First-principles data

Compound, Space group, Case, Theory, Remark, Result
isolated neutral Al–Ag atom pair, -, "lowest-energy state found, classical scattering from the repulsive branch, as a function of c.m. collision energy", scalar-relativistic MP2, not checked against measurements, momentum-transport cross section for collisions at 100 eV 3.66 Å²; momentum-transport cross section for collisions at 300 eV 2.25 Å²; momentum-transport cross section for collisions at 1000 eV 1.12 Å²; momentum-transport cross section for collisions at 3000 eV 0.536 Å²
tetrapalladium sulfide, "P-421c, no. 114", r2SCAN-relaxed structure, LAK + Boltzmann transport with a constant mean free path, the same calculation in r2SCAN missed its lab check; the mean Hall coefficient's sign depends on the scattering that is assumed, "weak-field ordinary Hall coefficient at 295 K with the magnetic field along the a axis 2.28 ×10⁻¹⁰ m³/C; ordinary Hall coefficient R0 in the low-field limit (T = 295 K, H ∥ c, negative for electrons) -0.376 ×10⁻¹⁰ m³/C; direction-averaged ordinary low-field Hall coefficient RH at 295 K (negative for electrons) 1.40 ×10⁻¹⁰ m³/C"
uncovered amorphous HfO2 surface, -, "etch step *HfBr2 + HBr(g) → *HfBr2-Br + H (on 1 O) (HBr splitting its H-Br bond; once the site has reacted with 2 HBr), 1.19 nm^2 surface supercell", r²SCAN+rVV10, one patch of a glass that a learned potential made; other bonds change too; the product isn't quite the equation's, "ΔE_ZPE for the reaction, from isolated reactants to product 0.15 eV"
an O vacancy in amorphous In-Ga-Zn oxide (In:Ga:Zn = 4:2:3), -, mean over O sites bonded to 1 Ga + 3 Zn, DFT (r2SCAN), a learned potential made the glass; not checked against measurements, "energy offset from the mean O site, q = +2 0.40 eV"
bixbyite indium(III) oxide, "Ia-3, no. 206", "substitutional Li on the In site (Li_In), In site type: 6 × O at mean 2.19 Å, spin polarization 1 μB at q = -1 and 0 μB at q = -2", hybrid DFT (HSE06), "one charge is never the lowest (negative U); the carrier changes its orbital on the way; such barriers missed their lab check, and real ones can be far lower", classical barrier for electron capture at charge state -1 (configuration-coordinate diagram) 0.00 eV; Marcus barrier for conduction-band electron capture by the -1 charge state 0.01 eV
bare m-ZrO2(-111) surface, -, "N atom (bonded to 2 C, and to Zr of the surface) of intact adsorbed pyridine, 0.75 nm⁻² coverage", r²SCAN+rVV10, -, interatomic distance between bonded N and C atoms 1.34 angstrom; N–Zr bond length to the surface 2.41 angstrom; Δz above the uppermost heavy atom of the adsorbate-free surface 1.1 angstrom
gas-phase reaction CoF2 + SiH4 → CoHF + SiH3F, -, -, r²SCAN-D4//PBE0-D3(BJ), not checked against measurements; the program warned about an electronic state; oxidative addition wasn't searched, "one-step enthalpic barrier at 298 K, measured from the isolated reactants 14.9 kJ/mol"
clean Si(100)-p(2×2) with buckled dimers, -, "Zr atom (bonded to 4 N, and to 2 Si of the surface) of intact adsorbed Zr(NMe2)4, 0.85 nm⁻² coverage", HSE06 ΔSCF on r²SCAN+rVV10 geometries, "not checked against measurements; less sure, as electrons probably drifted into a level that the hole pulls down; less sure for a transition metal in a compound", core-level Zr 3d5/2 binding-energy shift (relative to Zr bonded to 4 N in gaseous Zr(NMe2)4) 0.49 eV
a-InGaZnO (In:Ga:Zn = 3:1:2), -, "In atom (bonded to 5 O; 2.83 Å from the defect) at interstitial H (charge -1; as H on metal; nearest metals Zn at 1.7 Å, In at 1.9 Å, In at 2.8 Å, Zn at 3.0 Å and Zn at 3.2 Å)", DFT (r2SCAN), "not checked against measurements; a learned potential made the glass; usually not the lowest form at this charge; includes a lasting rearrangement of the glass; without the cell's charged background, about 0.2 eV higher per unit of positive charge; with the core hole its sign may differ", In 1s XPS binding energy shift (initial-state approximation) referenced to the mean of all In sites in the defect-free film -0.18 eV; initial-state chemical shift of the In 1s XPS binding energy from the same atom's defect-free value 0.04 eV
H3PO4-mediated water attack that cleaves the Si–O bond of Si(OSiH3)(CH3)2-OSiH3 (a molecular model of a low-κ organosilicate) in aqueous solution, -, "3 more waters included explicitly, 1 mol dm⁻³ etchant, proceeds directly with no adduct", ωB97M-V/SMD//B3LYP-D4, this method missed its lab check, "ΔEel(separated reactants → reactant complex) -38.9 kJ/mol; electronic energy of the transition state relative to the separated reactants (Si-O forms, Si-O breaks and 4 H transfers) 43.8 kJ/mol; electronic energy of the exit-channel complex relative to the separated-reactant asymptote -29.8 kJ/mol"
otherwise clean Ge(001)-(2×1) with the first atom dimerised to one C atom, -, "reaction H* + H* → H2(g) (recombinative desorption) at neighbouring atoms of two dimers in one row (Ge-H and Ge-H), periodic surface cell, 2.56 nm²", transition-state theory on r²SCAN+rVV10, this method missed its lab check on barriers; a spin crossing wasn't calculated, lg(k/s⁻¹) at 300 °C -0.2; lg(k/s⁻¹) at 400 °C 1.8; lg(k/s⁻¹) at 500 °C 3.3
an adlayer of Me-amd on Ru(10-11), -, "0.93 nm² cell, Me-amd: N,N'-dimethylacetamidinate", optB88-vdW//rev-vdW-DF2, "not checked against measurements; a forced packing, past saturation", "mean energy of formation per adspecies at a surface density of 4.3 nm⁻², relative to CH4(g), NH3(g) and H2(g) 3.40 eV"
"tetragonal (P42/nmc) HfO2 co-doped with Y on 6.25% and Ce on 3.12% of the cation sites, with compensating vacancies on 1.56% of the O sites", -, "stress-free, Hf29Y2CeO63 SQS supercell, one configuration", HSE06 on r²SCAN+rVV10 geometries, not checked against measurements, calculated band gap (counting any defect levels) 3.95 eV
hcp Ru(0001) / Si-terminated fluorite NiSi2(111) junction, -, "bottom-to-top order, 13:7 surface-cell match, maximum strain 1.7%, 5° twist between close-packed rows of successive crystals", DFT-PBEsol, the same calculation in r2SCAN missed its lab check; an idealized interface, Wa for NiSi2 over Ru 3.85 J/m2
amorphous Si3N4 with 4.3 NH2 and 4.3 NH per nm², -, "C atom (in C3H9Si; bonded to 3 H and Si; one of 3 alike) of the adsorbed product of the step N-H* + SiMe3(NMe2) → N-SiMe3* + HNMe2, coverage 0.86 per nm²", r²SCAN ΔSCF on r²SCAN+rVV10 geometries, "not checked against measurements; one small patch, and a learned potential made the glass; the surface is metastable, as it has a lower form; the product may have lower forms", C 1s core-electron binding energy (CEBE) relative to that of C with 3 H and one Si as bonded neighbours in the free Me3SiNMe2 molecule -1.35 eV; initial-state shift ΔE_init(C 1s) relative to C bonded to 3 H and Si in a free Me3SiNMe2 molecule -0.43 eV; final-state term of ΔEB(C 1s) relative to C bonded to 3 H and Si in gaseous (CH3)3SiN(CH3)2 -0.92 eV
gas-phase reaction Si(NEtMe)(OMe)3 → Si(OMe)3 + NEtMe, -, -, r²SCAN-D4//PBE0-D3(BJ), not checked against measurements, bond-breaking enthalpy at 298 K 387.9 kJ/mol
complexation reaction [ReO3(OH)(H2O)] + HF → [ReO3F(H2O)2] in water, -, -, DLPNO-CCSD(T)/CBS//B3LYP-D4 plus ωB97M-V/SMD solvation with no outer waters, "not checked against measurements, and ωB97M-V/SMD's mean absolute error on binding constants is 8.1 log units", decimal logarithm of the equilibrium constant K at 25 °C 2.2
cyclo[C(O)CCHCHCH]* on Cu(111), -, -, optB88-vdW//rev-vdW-DF2, the same calculation in rev-vdW-DF2 missed its lab check, "ΔEf (vs. H2O(g), CH4(g), H2(g)) 7.38 eV"
InGaZnO4 in a low-density amorphous state at 4.75 g/cm³, -, "Zn atom (bonded to 4 O at 1.88 to 2.03 Å), quenched sample no. 6, free of defects", HSE06 on r²SCAN geometries, "such values missed their lab check; a learned potential made the glass; the sign means little, as η is near 1", zinc-67 quadrupolar coupling C_Q -17.7 MHz
"TiO2 (anatase, 8 f.u.) with Bi on 1 of the Ti sites and 1 H in interstitial positions", -, "lowest-energy config. found, stress = 0, SG P1, ideal anatase axes, a ≤ b, single domain, const. strain, T = 0 K", DFT-PBEsol, "the same calculation in r2SCAN+rVV10 missed its lab check; the cell is polar, so this may be a frozen ferroelectric's response", b-axis large-signal dielectric constant κ for a ±1 MV/cm field swing 65.7; ΔPb at 1 MV/cm (stiffer polarity) 5.13 μC/cm²; energy stored per unit volume in a 1 MV/cm field along the stiffer of the ±b directions 2.34 J/cm³; induced polarization ΔP at E = 1 MV/cm in the more polarizable sense of b 6.32 μC/cm²; energy stored per unit volume in a 1 MV/cm field along the softer of the ±b directions 2.92 J/cm³
gas-phase dissociation C2HF5⁻ (much stretched) → CF3CHF + F⁻, -, parent molecule: pentafluoroethane, ωB97M-V//ωB97X-D3(BJ), not checked against measurements; the ion is at best metastable, ΔE_diss(0 K) 0.88 eV
LaMg4Cu, P-62m, r2SCAN structure, DFT-PBEsol, -, "(ρ₀λ)_a, constant mean free path 36.7 ×10⁻¹⁶ Ω m²; product of bulk resistivity and electron mean free path for current along c, with constant mean free path 9.62 ×10⁻¹⁶ Ω m²; resistivity × mean free path (constant MFP, based on direction-averaged conductivity) 18.9 ×10⁻¹⁶ Ω m²"
zinc-blende aluminum phosphide, -, "substitutional Si on the Al site (Si_Al), [defect] = 1×10²⁰ cm⁻³, q = +1, ignoring scattering from mobile carriers", r²SCAN + T-matrix and Boltzmann transport, this method missed its lab check on dopants that give free carriers; the defect's scattering is probably a little low, lattice thermal conductivity at 300 K with a boundary scattering length of 20 nm 13.2 W/(m·K); lattice thermal conductivity at 300 K with a boundary scattering length of 100 nm 31.8 W/(m·K); lattice thermal conductivity at 300 K with a boundary scattering length of 1000 nm 62.6 W/(m·K)
Ba-doped rutile TiO2 with 1 Ba replacing Ti and 1 O vacancy per 8 formula units, -, "minimum-energy configuration among those examined, no residual stress, sp. gr. Cm", DFT-PBEsol, not checked against measurements; the rutile cell is partly reconstructed, "lowest Γ-point optical phonon frequency (23-atom cell, no LO-TO splitting) 53 cm-1; maximum zone-center optical frequency ω_max for the 23-atom cell excluding LO-TO splitting 860 cm-1"
rhodium metal, "Fm-3m, no. 225", "interstitial Cl (Cl_i), lowest-energy site, Cl coordinated by 6 Rh, relative to gas-phase Cl2", PBEsol on rescaled r²SCAN geometries, "not checked against measurements; the small cell strains the interstitial, raising its energy", solution energy without ZPE correction 5.32 eV; energy of dissolution (r2SCAN ZPVE included) 5.38 eV
H-terminated Si0.5Ge0.5(100)-(2×1) surface with one H per dimer atom, -, "etch step (*Si)2(*SiH)GeF + HF(g) + H2O(g) → (*Si)(*SiH)GeF2 + *SiH + H2O(g) (HF breaking the Ge-Si back bond, with H2O as the proton's relay), four-coordinate germanium site, initial bond distances 1.76 Å to fluorine and 2.40, 2.41 and 2.45 Å to silicon, 1.22 nm² cell", r²SCAN+rVV10, one random arrangement of the alloy, zero-point vibrational energy correction to the coadsorption energy of both reactants before reaction 0.17 eV
freestanding 1T-HfS2 monolayer with one Na adatom, -, -, hybrid DFT (HSE06), -, lowest-energy charge state for a mid-gap Fermi level 1 e; most positive thermodynamically stable charge 1 e; lowest stable charge state 0.00 e
amorphous Ta2O5 with 4.7 OH per nm², -, "reaction O-H* + HfCp2Me2 → O-Hf(C5H5)2Me* + CH4 (HfCp2Me2 = bis(cyclopentadienyl)dimethylhafnium), 1.27 nm² cell", r²SCAN+rVV10, one patch of a glass that a learned potential made; the slab has a lower form, "d_Hf-O (new bond, product state) 2.03 angstrom"
Σ99 (771)[1-10] symmetric tilt grain boundary in fcc Ir, -, -, PBEsol + Landauer transport, the same calculation in r2SCAN missed its lab check, AR 0.412 fΩ m²; 1 − T̄ (T̄ = mean electron transmission probability) 45.4 %; specific Landauer conductance (per unit area) 1.104 ×10¹⁵ S/m²
gas-phase reaction SiH3(iPr-amd) → SiH3 + iPr-amd, -, "iPr-amd: N,N'-diisopropylacetamidinato", PBE0-D3(BJ), -, "shortest Si-N bond to the ligand that leaves, measured in the reactant before dissociation 1.771 angstrom; max. Si-N bond length, leaving ligand in reactant 2.461 angstrom; total WMBO to the leaving ligand 0.91; reciprocal of the compliance constant of the bond that breaks 323 N/m; QTAIM charge of the leaving ligand in the reactant -0.76 e; ΔE_elec for dissociation into unrelaxed fragments 423 kJ/mol"
C2H4 adsorbed on Si-terminated C54-TiSi2(111), -, -, rev-vdW-DF2, this method missed its lab check, "adsorption energy E_ads (negative = bound) -0.85 eV; formation energy (reference species: CH4(g), H2(g)) 1.50 eV"
a-TiO2 (4.1 OH/nm²), -, "reaction C5H13O2Si* + H2 → C5H14O2Si + H* at a full inhibitor layer of trimethoxy(propyl)silane (bound by Si(nPr)(OMe)3 + H* → SiC5H13O2* + CH4O; 2.0 per nm²), simulation cell cross-section 1.46 nm²", optB88-vdW//r²SCAN+rVV10, r2SCAN+rVV10 missed its lab check on layers' densities and losses; one patch of a glass that a learned potential made, "activation barrier from the adsorbed state 2.34 eV; apparent barrier (transition state vs. separated reactants) 2.24 eV; energy change of reaction from isolated reactants to adsorbed products 1.26 eV; energy of the separated products relative to the separated reactants 2.50 eV; annealed-surface reaction energy, separated reactants to separated products 2.35 eV; by-product desorption energy 1.23 eV"